First-principles data

Crystal, System, Theory, Remark, "Core-level C 1s binding-energy shift (relative to C bonded to 2 H, O and C in gaseous Hf(OEt)4) [eV]"
α-cristobalite SiO2 (101) with silanol number αOH = 4.9 nm⁻² (single silanols), "C atom (bonded to 2 H, O and C; one of 4 alike) of intact adsorbed Hf(OEt)4, coverage 0.61 per nm²", PBEsol ΔSCF on r2SCAN+rVV10 geometries, "not checked against measurements; at best metastable, as a reacted form is lower", -0.47